Simulation summary

Within LDA, MgPtPd₂ (P4/mmm, #123) is found to have a compression modulus of 188 GPa.
Sr₈PtAu (C2/m, #12) was studied in PET-OMat-S (machine-learned potential), where its compression modulus equals 14 GPa.